Simulation summary

- ring-opening step cyclo[C(O)CCCHCHCH]* -> CCCHCHCHCO* on the Ir(100) surface: non-spin-polarized r2SCAN+rVV10//rev-vdW-DF2 (remark: the same calculation in rev-vdW-DF2 missed its lab check; these minima needn't be the lowest) forward E$_{b}$ with the local minimum just ahead of the TS on the path as initial state 0.777 eV, activation energy for the back reaction from the local minimum just after the saddle point 0.375 eV
- reaction CHCHCHC* → CCHCHC* + H* on C54-TiSi2(131): non-spin-polarized r2SCAN+rVV10//rev-vdW-DF2 (remark: the same calculation in rev-vdW-DF2 missed its lab check; these minima needn't be the lowest) forward E$_{b}$ with the local minimum just ahead of the TS on the path as initial state 0.544 eV, activation energy for the back reaction from the local minimum just after the saddle point 0.484 eV
- reaction AlH2(N(CH3)3)* → AlH2* + N(CH3)3* on D023-ZrAl3(110): non-spin-polarized r2SCAN+rVV10//rev-vdW-DF2 (remark: the same calculation in rev-vdW-DF2 missed its lab check; these minima needn't be the lowest) forward E$_{b}$ with the local minimum just ahead of the TS on the path as initial state 0.765 eV, activation energy for the back reaction from the local minimum just after the saddle point 0.423 eV
- C$_{2}$H$_{4}$* → CH$_{2}$CH* + H* on the (110) surface of RuAl: non-spin-polarized r2SCAN+rVV10//rev-vdW-DF2 (remark: the same calculation in rev-vdW-DF2 missed its lab check; these minima needn't be the lowest) forward E$_{b}$ with the local minimum just ahead of the TS on the path as initial state 0.257 eV, activation energy for the back reaction from the local minimum just after the saddle point 0.575 eV